First-principles data

Nitrogen replacing oxygen (next to 1 Si) in HfSn2SiO8 [Cmmm] (site fraction 1/16) was studied in PBE, where its net spin moment of the cell equals 1 μB and its largest spin moment on one atom equals 0.845 μB.